First-principles data

cubic Laves phase SrPd$_2$ / DFT-r2SCAN / Sr 4d partial density of states at the Fermi level per eV per Sr atom 0.18 / Pd 4d partial density of states at the Fermi level per eV per Pd atom 0.20
Pr$_8$B$_7$Cl$_7$ (No. 2) / DFT-r2SCAN / solar absorptance of an opaque sample 64 % / fraction of daylight transmitted by a 10-nm-thick film 48 % / energy width ΔE of the hyperbolic window 0.00 eV / average interband dielectric loss factor ε″ over the 800–2500 nm band 12
Ba2PdGe6 (P-3m1) / DFT-r2SCAN / imaginary part of the interband dielectric function at 3 eV 14 / imaginary part of the interband dielectric function at 5 eV 8.6
Mg$_2$Ni$_2$H$_5$ (No. 123) / DFT-r2SCAN / imaginary part of the interband dielectric function at 3 eV 7.1 / imaginary part of the interband dielectric function at 5 eV 4.3
Fr$_2$NiP$_2$ (No. 63) / DFT-HSE06 / calculated bandgap energy 1.51 eV
Yb$_2$Cu(SO$_4$)$_2$(TeO$_3$)$_2$ (No. 2) / DFT-r2SCAN / electron band mass 40.00 m_e
LiZnCl$_3$ (No. 36) / DFT-HSE06 / calculated bandgap energy 5.88 eV
FeP$_2$O$_7$ (No. 4) / r2SCAN+U / electron DOS effective mass 5.6 m_e / effective DOS N$_c$ (T = 300 K) 3.3e+20 cm^-3 / spacing of the two lowest conduction bands in the spin channel of the CBM 2.77 eV / valence-band hole effective mass 3.9 m_e / effective hole mass for density of states calculations 5.0 m_e / valence band effective density of states N$_v$ at 300 K 2.8e+20 cm^-3
CsRbGeSe$_3$ (No. 12) / r2SCAN+rVV10 / electron DOS effective mass 1.2 m_e / effective DOS N$_c$ (T = 300 K) 3.4e+19 cm^-3 / splitting between the lowest and second-lowest conduction bands 0.64 eV / valence-band hole effective mass 2.3 m_e / effective hole mass for density of states calculations 2.5 m_e / valence band effective density of states N$_v$ at 300 K 9.9e+19 cm^-3
CoMnAlO$_4$ (No. 91) / r2SCAN+U shifted to the HSE06 gap / static index of refraction (electronic only) 2.11 / electronic dielectric constant 4.44 / refractive index at 589 nm 2.20 / long-wavelength Δn 0.005 / birefringence at 589 nm 0.011 / constringence 13
Tl$_4$OF$_2$ (No. 121) / r2SCAN+rVV10 shifted to the HSE06 gap / static index of refraction (electronic only) 2.51 / electronic dielectric constant 6.30 / refractive index at 589 nm 3.12 / long-wavelength Δn 0.221 / birefringence at 589 nm 0.616 / E$_{onset}$ (direct absorption, α = 1/μm) 2.14 eV
LiNb3O8 (C2/c) / DFT-r2SCAN / calculated hydrostatic deformation potential of the lowest direct gap (dE/d ln V) -1.03 eV / bulk modulus B 105 GPa
W$_4$Al$_{17}$ (No. 15) / DFT-r2SCAN / average atomic basin volume of tungsten from Bader analysis 34.0 Å3 / average atomic basin volume of aluminum from Bader analysis 10.7 Å3
MnCo5Pt6 (P2/m) / DFT-r2SCAN / net spin moment 1.38 μB/atom
SmNiGe$_2$ (No. 63) / DFT-r2SCAN / formation energy per atom -0.79 eV atom⁻¹
La5MgIn3 (P63/mcm) / DFT-r2SCAN / average atomic basin volume of lanthanum from Bader analysis 28.2 Å3 / average atomic basin volume of magnesium from Bader analysis 23.8 Å3 / average atomic basin volume of indium from Bader analysis 41.2 Å3
Zr$_3$TaFe$_8$ (No. 160) / DFT-r2SCAN / average atomic basin volume of zirconium from Bader analysis 14.1 Å3 / average atomic basin volume of tantalum from Bader analysis 17.1 Å3 / average atomic basin volume of iron from Bader analysis 14.4 Å3
CeScSi-type TbTiGe / DFT-r2SCAN / 4p-projected electron count per Ge site in the occupied bands 3.3 / occupied Ge 4p band center relative to the Fermi level -2.34 eV
FeSO$_3$·3H$_2$O (No. 14) / r2SCAN+U+rVV10 / C$_{44}$ 26.5 GPa / C$_{55}$ 22.8 GPa / C$_{66}$ 16.4 GPa / C$_{15}$ 7.5 GPa / C$_{25}$ -6.6 GPa / C$_{35}$ 0.1 GPa
Au(AsF6)F (Imma) / DFT-r2SCAN / crystal density 4.69 g/cm3
Co2Pt3Zn (P4/mmm) / DFT-r2SCAN / imaginary part of the interband dielectric function at 0.5 eV 46 / imaginary part of the interband dielectric function at 0.75 eV 41 / imaginary part of the interband dielectric function at 1 eV 31 / imaginary part of the interband dielectric function at 1.25 eV 27 / imaginary part of the interband dielectric function at 1.5 eV 28 / imaginary part of the interband dielectric function at 2 eV 23
Y3MgRhIr2Sn2 (Amm2) / DFT-r2SCAN / V$_{zz}$(Mg) -0.81 ×10²¹ V/m² / Mg-site field-gradient asymmetry parameter 0.02 / absolute value of the nuclear quadrupole coupling constant of magnesium 3.91 MHz / highest NQR transition frequency for Mg 1.17 MHz / V$_{zz}$(Rh) -3.20 ×10²¹ V/m² / Rh-site field-gradient asymmetry parameter 0.56
OsOBr2 (Immm) / r2SCAN+rVV10 / effective mass of electrons along the crystallographic a axis 0.088 m_e / electron effective mass along b 8.4 m_e / effective electron mass in the c direction 42 m_e
NaTl$_2$NpBr$_6$ (No. 14) / r2SCAN+U / formation energy per atom -1.55 eV atom⁻¹